Simulation summary

crystal  symmetry  case  functional  result
TaNb2WS8  Pmm2  -  GAM  mean density of states in a window of roughly ±0.4 eV centred on EF 0.534 states/eV per atom
orthorhombic calcium metaplumbate (001) surface  -  11.3 Å slab  HSE06  calculated energy gap 1.69 eV